First-principles data

amorphous TiO2 with 4.1 OH per nm², carrying the product of O-H* + Ru(acac)3 → O-Ru(acac)2* + Hacac, reaction Ru(acac)2* + H2 → RuH(acac)* + Hacac, 1.46 nm² cell, gas at 10 Pa by transition-state theory on optB88-vdW//r²SCAN+rVV10 (remark: not checked against measurements; one patch of a glass that a learned potential made; the precursor's own reaction is doubtful; the saddle covers only part of the step) → log10 of the net rate per site in s⁻¹ at 150 °C, ignoring competing reactions -13.9, log10 of the net rate per site in s⁻¹ at 250 °C, ignoring competing reactions -10.6, log10 of the net rate per site in s⁻¹ at 350 °C, ignoring competing reactions -8.3, log10 of the net rate per site in s⁻¹ at 450 °C, ignoring competing reactions -6.7
a-SiO₂/O-MoH(C₅H₅)₂* with 4.1 OH nm⁻², formed via O-H* + MoCp2H2 → O-MoH(C₅H₅)₂* + H₂, reaction MoH(C5H5)2* + H2 → MoH2(C5H5)2* + H* (with that H on an atom that held the fragment, and then MoC10H12 leaves to the gas), 1.45 nm² cell, gas at 10 Pa by transition-state theory on HSE06-D3(BJ)//r²SCAN+rVV10 (remark: not checked against measurements; an approximate top, which may be no true saddle; an upper limit; one patch of a glass that a learned potential made; the precursor's own reaction is doubtful; the slab has a lower form) → log10 of the net rate per site in s⁻¹ at 150 °C, ignoring competing reactions -10.0, log10 of the net rate per site in s⁻¹ at 250 °C, ignoring competing reactions -7.4, log10 of the net rate per site in s⁻¹ at 350 °C, ignoring competing reactions -5.7, log10 of the net rate per site in s⁻¹ at 450 °C, ignoring competing reactions -4.4
W(110) with a (2×1) overlayer of 0.5 ML O in threefold hollow sites, reaction MoCl5 → MoCl4* + Cl* at a full inhibitor layer of butanethiol (bound by BuSH → C4H9S* + ½ H2; 5.3 per nm²), 1.70 nm² cell, gas at 10 Pa by transition-state theory on optB88-vdW//r²SCAN+rVV10 (remark: not checked against measurements; a higher saddle may lie on the way; a product has no bond to the surface, and might desorb; an inhibitor lifts off the surface, over an unknown barrier; an unconfirmed saddle; each molecule is taken to wait as the bound ion; includes a rearrangement of the surface; the adsorbed precursor is ionized, so this holds only at about one per cell; the inhibitors move aside, over an unknown barrier; the product can fall back, so it assumes a further step that takes 1 s; with estimated vibrations) → log10 of the net rate per site in s⁻¹ at 250 °C, ignoring competing reactions -10.9, log10 of the net rate per site in s⁻¹ at 400 °C, ignoring competing reactions -10.4, log10 of the net rate per site in s⁻¹ at 550 °C, ignoring competing reactions -11.0
clean Ru(0001), reaction C2F3O2* + H2 → CF3COOH + H* at a full inhibitor layer of CF3COOH (bound by CF3COOH → C2O2F3* + ½ H2; 6.3 per nm²), 1.57 nm² cell, gas at 10 Pa by transition-state theory on r²SCAN+rVV10 (remark: this method missed its lab check on layers' densities and losses; the loss may only thin the layer) → log10 of the net rate per site in s⁻¹ at 150 °C, ignoring competing reactions -1.3, log10 of the net rate per site in s⁻¹ at 250 °C, ignoring competing reactions -0.6, log10 of the net rate per site in s⁻¹ at 350 °C, ignoring competing reactions -0.1, log10 of the net rate per site in s⁻¹ at 450 °C, ignoring competing reactions 0.2
amorphous HfO2 with 6.7 OH per nm², reaction O-H* + Hf(NMe2)4 → O-Hf(NMe2)3* + HNMe2 (Hf(NMe2)4 = tetrakis(dimethylamido)hafnium) at a full inhibitor layer of pinacolborane (bound by HBpin + H* → BC6H12O2* + H2; 3.3 per nm²), less one molecule per cell,, 1.19 nm² cell, gas at 10 Pa by transition-state theory on ωB97M-V//r²SCAN+rVV10 (remark: not checked against measurements; a surface atom is drawn up, over an unknown barrier; an unconfirmed saddle; one patch of a glass that a learned potential made; the separated products may be too high; with estimated vibrations) → log10 of the net rate per site in s⁻¹ at 150 °C, ignoring competing reactions -25.9, log10 of the net rate per site in s⁻¹ at 250 °C, ignoring competing reactions -22.0, log10 of the net rate per site in s⁻¹ at 350 °C, ignoring competing reactions -19.3
Cu(100), with half a layer of Cl in fourfold hollows (c(2×2)), reaction Cl* + MoO2Cl2 → MoO2Cl3* (bound by one of its O in the place of that Cl), 1.01 nm² cell, gas at 10 Pa by transition-state theory on r²SCAN+rVV10 (remark: this method missed its lab check on sticking probabilities; a higher saddle may lie on the way; the product can fall back, so it assumes a further step that takes 1 s; the product is barely a minimum; the saddle may be that of another motion; with estimated vibrations) → log10 of the net rate per site in s⁻¹ at 150 °C, ignoring competing reactions -17.8, log10 of the net rate per site in s⁻¹ at 250 °C, ignoring competing reactions -16.8, log10 of the net rate per site in s⁻¹ at 350 °C, ignoring competing reactions -16.1, log10 of the net rate per site in s⁻¹ at 450 °C, ignoring competing reactions -15.5
clean TiN(100), reaction Ru(tmm)(CO)3 → Ru(tmm)(CO)2* + CO* (Ru(tmm)(CO)3 = tricarbonyl(trimethylenemethane)ruthenium) at a full inhibitor layer of butylsilane (bound by SiH3(nBu) → SiC4H11* + ½ H2; 5.6 per nm²), less one molecule per cell,, 1.78 nm² cell, gas at 10 Pa by transition-state theory on rev-vdW-DF2//r²SCAN+rVV10 (remark: not checked against measurements; a by-product's leaving isn't counted; an unconfirmed saddle; the product can fall back, so it assumes a further step that takes 1 s; with estimated vibrations) → log10 of the net rate per site in s⁻¹ at 150 °C, ignoring competing reactions -29.2, log10 of the net rate per site in s⁻¹ at 250 °C, ignoring competing reactions -26.2, log10 of the net rate per site in s⁻¹ at 350 °C, ignoring competing reactions -24.2
a-Si₃N₄ with 4.3 NH₂/nm² and 4.3 NH/nm², reaction N-H* + Ru(EtCp)2 → N-Ru(EtCp)* + EtCpH (Ru(EtCp)2 = bis(ethylcyclopentadienyl)ruthenium) at a full inhibitor layer of (3-aminopropyl)triethoxysilane (bound by APTES → SiC9H22NO3* + H*; 1.7 per nm²), less one molecule per cell,, 1.16 nm² cell, gas at 10 Pa by transition-state theory on ωB97M-V//r²SCAN+rVV10 (remark: not checked against measurements; an unconfirmed saddle; its edge-sharing tetrahedra may be unusually reactive; one patch of a glass that a learned potential made; the separated products may be too high; the slab has a lower form; with estimated vibrations) → log10 of the net rate per site in s⁻¹ at 150 °C, ignoring competing reactions -22.3, log10 of the net rate per site in s⁻¹ at 250 °C, ignoring competing reactions -17.3, log10 of the net rate per site in s⁻¹ at 350 °C, ignoring competing reactions -14.7
amorphous Al2O3 with 7.2 OH per nm², reaction MoCl5 → MoCl4* + Cl* at a full inhibitor layer of trimethoxy(phenyl)silane (bound by SiPh(OMe)3 + H* → SiC8H11O2* + CH4O; 1.8 per nm²), 1.11 nm² cell, gas at 10 Pa by transition-state theory on rev-vdW-DF2//r²SCAN+rVV10 (remark: not checked against measurements; from a constrained structure, not a true saddle; in the adsorbed product the ligand only bridges to the surface; no saddle was found; one patch of a glass that a learned potential made; the product can fall back, so it assumes a further step that takes 1 s; the slab has a lower form; with estimated vibrations) → log10 of the net rate per site in s⁻¹ at 250 °C, ignoring competing reactions -7.1, log10 of the net rate per site in s⁻¹ at 400 °C, ignoring competing reactions -8.6, log10 of the net rate per site in s⁻¹ at 550 °C, ignoring competing reactions -9.5
clean Mo(110), reaction InCp → C5H4In* + H* (by C-H scission; InCp = (cyclopentadienyl)indium) at a full inhibitor layer of (dimethylamino)trimethylsilane (bound by SiMe3(NMe2) → SiC5H14N* + ½ H2; 2.0 per nm²), 1.54 nm² cell, gas at 10 Pa by transition-state theory on optB88-vdW//r²SCAN+rVV10 (remark: not checked against measurements; a higher saddle may lie on the way; from a constrained structure, not a true saddle; the inhibitors move aside, over an unknown barrier; the top may be a constrained point on the way into the layer; with estimated vibrations) → log10 of the net rate per site in s⁻¹ at 150 °C, ignoring competing reactions -1.6, log10 of the net rate per site in s⁻¹ at 250 °C, ignoring competing reactions -1.3, log10 of the net rate per site in s⁻¹ at 350 °C, ignoring competing reactions -1.1
clean Co(0001), reaction Co(CO)3(NO) → Co(CO)3* + NO*, 0.84 nm² cell, gas at 10 Pa by transition-state theory on optB88-vdW//r²SCAN+rVV10 (remark: r2SCAN+rVV10 missed its lab check on sticking probabilities; the product can fall back, so it assumes a further step that takes 1 s; with estimated vibrations) → log10 of the net rate per site in s⁻¹ at 150 °C, ignoring competing reactions 0.5, log10 of the net rate per site in s⁻¹ at 250 °C, ignoring competing reactions 0.5, log10 of the net rate per site in s⁻¹ at 350 °C, ignoring competing reactions 0.5, log10 of the net rate per site in s⁻¹ at 450 °C, ignoring competing reactions 0.4
amorphous WO₃ with 4.1 OH·nm⁻² representing the native oxide on tungsten, following the surface reaction O-H* + MoO₂Br₂ → O-MoO₂Br* + HBr, reaction MoO2Br* + H2 → MoHO2* + HBr, 1.46 nm² cell, gas at 10 Pa by transition-state theory on r²SCAN+rVV10 (remark: not checked against measurements; one patch of a glass that a learned potential made) → log10 of the net rate per site in s⁻¹ at 150 °C, ignoring competing reactions -9.9, log10 of the net rate per site in s⁻¹ at 250 °C, ignoring competing reactions -7.2, log10 of the net rate per site in s⁻¹ at 350 °C, ignoring competing reactions -5.4, log10 of the net rate per site in s⁻¹ at 450 °C, ignoring competing reactions -4.3
bare W-terminated WC(0001), reaction HfCl4 → HfCl3* + Cl* at a full inhibitor layer of (dimethylamino)trimethylsilane (bound by SiMe3(NMe2) → SiC4H12N* + CH3*; 1.1 per nm²), 0.88 nm² cell, gas at 10 Pa by transition-state theory on r²SCAN+rVV10 (remark: not checked against measurements; the product can fall back, so it assumes a further step that takes 1 s; with estimated vibrations) → log10 of the net rate per site in s⁻¹ at 150 °C, ignoring competing reactions -0.4, log10 of the net rate per site in s⁻¹ at 250 °C, ignoring competing reactions -0.4, log10 of the net rate per site in s⁻¹ at 350 °C, ignoring competing reactions -0.4